Computed values

We ran GGA-PBEsol on the (100) facet of monoclinic NiCu in C2/m (16.2 Å film) (remark: doubtful) and found that its near-EF spin polarization is -30.38 %.
We ran GGA-PBE on the (010) facet of orthorhombic HfVO4 in Cmmm (10.0 Å film) (remark: doubtful) and found that its near-EF spin polarization is 100 %.
When the (110) facet of L10 NiFe (10.5 Å film) is calculated with GGA-PBE (remark: doubtful), the near-EF spin polarization is -70.03 %.
We ran GGA-PBE on C15 ScFe2 (remark: doubtful: the average over energy may be far from the value at the Fermi level itself, and can even change the other way) and found that its near-EF spin polarization is 5.56 %.
When the (110) surface of CoCuAl2 in P4/mmm (10.1 Å film) is calculated with GGA-PBEsol (remark: doubtful), the near-EF spin polarization is -16.72 %.
We ran GGA-PBEsol on the (110) facet of C1b NiMnSb (8.2 Å film) (remark: doubtful: the average over energy may be far from the value at the Fermi level itself, and can even change the other way) and found that its near-EF spin polarization is 61.40 %.
When the Ru_Cr defect (site 2 of 4) in trigonal HfTaCr4N6 in P3m1 (25% Ru) is calculated with GGA-PBE (remark: not the ground state), the near-EF spin polarization is 15.16 % and the maximum local spin moment is 1.893 Bohr magnetons.
When Fe3Ni2Au3 in P2/m is calculated with LDA, the near-EF spin polarization is -50.90 % and the maximum local spin moment is 2.596 Bohr magnetons.
We ran GGA-PBEsol on the (100) facet of tetragonal CeRuPO in P4/nmm (7.9 Å film) and found that its near-EF spin polarization is 59.35 % and its maximum local spin moment is 0.459 Bohr magnetons.
We ran GGA-PBE on cubic MoCoSi in F-43m (remark: doubtful) and found that its near-EF spin polarization is 53.21 %.
We ran rev-vdW-DF2 on a 2D sheet of orthorhombic Cr2SbBr2I in Pmm2 (2 layers) and found that its near-EF spin polarization is 84.57 % and its maximum local spin moment is 3.396 Bohr magnetons.
We ran r2SCAN+rVV10 on the Co_Ni defect in tetragonal NiIrGe in P4/nmm (25% Co) and found that its near-EF spin polarization is -27.13 %, its total spin moment per cell is 3.058 Bohr magnetons and its maximum local spin moment is 1.655 Bohr magnetons.
When tetragonal Fe2Co3Ni3 in P-4m2 is calculated with LDA, the near-EF spin polarization is -25.12 % and the maximum local spin moment is 2.568 Bohr magnetons.
Experimentally, Fe3O4 (Fd-3m) has an ordered moment of 3.82 μB (single crystal, for Fe, 298 K, A (tetrahedral) site, 1.2% Ti, room temperature uncertain). We ran GGA-PBEsol on magnetite (Fe3O4) in Fd-3m and found that its near-EF spin polarization is -65.32 % and its maximum local spin moment is 3.480 Bohr magnetons.
We ran GGA-PBE on the C_B defect in Fe2AlB2 MAB phase (10% C) and found that its near-EF spin polarization is -13.80 %, its total spin moment per cell is 13.44 Bohr magnetons and its maximum local spin moment is 1.407 Bohr magnetons.
When a (110)-cut slab of FeAl (about 8 Å thick, with Sn for the outermost Al) is calculated with GGA-PBE, the near-EF spin polarization is -47.79 % and the maximum local spin moment is 2.304 Bohr magnetons.
When the (111) surface of L12 PtFe3 in Pm-3m (8.6 Å film) is calculated with LDA, the near-EF spin polarization is -56.81 % and the maximum local spin moment is 2.772 Bohr magnetons.
We ran AM05 on the (110) facet of tetragonal FeNi2 in I4/mmm (3.6 Å film) (remark: doubtful) and found that its near-EF spin polarization is -66.83 %.
We ran GGA-PBEsol on the Mn_Co defect in β-Co (12.5% Mn) and found that its near-EF spin polarization is -26.26 %, its total spin moment per cell is 12.84 Bohr magnetons and its maximum local spin moment is 2.076 Bohr magnetons.
We ran LDA on trigonal ordered Hf0.5Zr0.25Ti0.25Cl3 in P-31m (remark: doubtful: the k-mesh, or the interpolation on it, may be too coarse) and found that its near-EF spin polarization is 37.86 % and its maximum local spin moment is 0.481 Bohr magnetons.
When the (111) facet of L12 Ni3Fe in Pm-3m (6.0 Å film) is calculated with GGA-PBEsol (remark: doubtful), the near-EF spin polarization is -54.43 %.
We ran RPBE on Ti2MnOs in Fm-3m (remark: doubtful) and found that its near-EF spin polarization is -49.54 % and its maximum local spin moment is 0.974 Bohr magnetons.
When hexagonal FeCo5 in P-6m2 is calculated with GGA-PBEsol (remark: doubtful), the near-EF spin polarization is -41.06 %.
When the V_Co^{0} defect in cubic Fe5Co3 in Im-3m (32-atom cell) is calculated with GGA-PBEsol, the near-EF spin polarization is -32.85 %, the total spin moment per cell is 70.89 Bohr magnetons and the maximum local spin moment is 2.699 Bohr magnetons.